First-principles data

orthorhombic Ni₂PAs (Amm2), Amm2 ordering, 61% unlike pairs by DFT (PBEsol) → calculated band gap 0.00 eV
orthorhombic Ca₂ScTaO₆ (Pmm2) by MACE-MPA-0 (machine-learned potential) → lowest optical phonon at the zone centre (negative if imaginary) 66.99 cm⁻¹
monoclinic Ge₃Si₇ (Cm), uniaxially strained by +1.2% along [100] by GFN1-xTB (tight binding) → volume 22.8 Å³ per atom
rhombohedral InGaAl₂O₆ (R3), uniaxially strained by -1.2% along [0001] by SevenNet-l3i5 (machine-learned potential) → energy relative to the unstrained cell 1.225 meV/atom, uniaxial stress, positive in tension -3.234 GPa
rhombohedral Sr₂N (R3̄m) by DFT (LDA) → volume 27.5 Å³ per atom
AlB3P4 (P-43m) by DFT (PBE) → Poisson's ratio (Hill average) 0.188, Vickers hardness (empirical estimate) 15.44 GPa, longitudinal speed of sound in a polycrystal 9.875 km/s, transverse speed of sound in a polycrystal 6.121 km/s, elastic Debye temperature 834.9 K
ScTiN2 (Pmmn), -1% uniaxial strain along [010] by PET-MAD-S 1.6 (machine-learned potential) → energy relative to the unstrained cell 1.691 meV/atom, uniaxial stress, positive in tension -5.102 GPa
orthorhombic CsCdVF₆ (Imma) by PBE+U → largest spin moment on one atom 1.890 μB
Nb2WMo2 (R-3m), -3% biaxial strain in the (0001) plane by DFT (r2SCAN) → volume 16.2 Å³ per atom
wurtzite InN (P6₃mc) by PET-MAD-S 1.6 (machine-learned potential) → lowest optical phonon at the zone centre (negative if imaginary) 87.03 cm⁻¹
semi-Heusler MnCuSb by optB86b-vdW (remark: not the ground state) → density of states within about 0.2 eV of the Fermi level 0.521 states/eV per atom, mean Fermi velocity 5.376 10⁵ m/s, spin polarisation near the Fermi level -33.84 %, largest spin moment on one atom 3.855 μB; vs measured: ordered moment 3.9 μB (cubic, for Mn, 4.2 K)
tetragonal HfSnO₄ (P4̄2₁m) by DFT (PBE) → electron effective mass 0.38 electron masses
tetragonal Ba₂SrTi₃O₉ (P4mm), +1% biaxial strain parallel to (100) by DFT (PBE) → volume 13.3 Å³ per atom
rhombohedral K₄ZnCSe (R3m), -2% biaxial strain parallel to (0001) by DFT (PBE) → strain normal to the (0001) plane 0.794 %
MoSiC2 (P3m1), +4.5% biaxial strain in the (11-20) plane by PET-MAD-S 1.6 (machine-learned potential) → volume 12.3 Å³ per atom
tetragonal Sr₂HfTiO₆ (P4/mmm), uniaxially strained by +0.5% along [110] by PET-MAD-S 1.6 (machine-learned potential) → energy relative to the unstrained cell 0.300 meV/atom, uniaxial stress, positive in tension 1.498 GPa
Cr3Ta3C4 (P-3m1), at 5 GPa by DFT (PBEsol) → lattice constant a 3.014 Å, lattice constant c 14.15 Å, density 11.14 g/cm³, mean distance to the nearest neighbour 2.050 Å
monoclinic CdZnP₂S₆ (C2), +2% biaxial strain parallel to (001) by PBE+D3(BJ) → volume 21.1 Å³ per atom
tetragonal La₅Si₃ (I4/mcm), +2.4% shear, axes [100] and [001] by AM05 → calculated band gap 0.00 eV; vs measured: unstrained La5Si3 (I4/mcm): band gap 0 eV (a metal, no gap)
monoclinic GeTi₃O₈ (C2) by DFT (PBEsol) → density 2.040 g/cm³, mean distance to the nearest neighbour 1.775 Å, lattice constant a 8.245 Å, lattice constant b 8.246 Å, lattice constant c 8.244 Å, β of the conventional cell 90.00 °
CdHgZnTe3 (Imm2) by PET-OMat-S (machine-learned potential) (remark: without LO-TO splitting) → highest zone-center phonon 164 cm⁻¹
1T-HfSe₂ (P3̄m1), at 4 gigapascals by optB86b-vdW → lowest optical phonon at the zone centre (negative if imaginary) 104.2 cm⁻¹
Al4Se3Te3 (P2/m), +1% biaxial strain in the (001) plane, other dimensions held by DFT (LDA) → calculated band gap 0.00 eV
hexagonal diamond Si (P63/mmc), +1% biaxial strain in the (10-10) plane, other dimensions held by LAK → lowest optical phonon at the zone centre (negative if imaginary) 139.8 cm⁻¹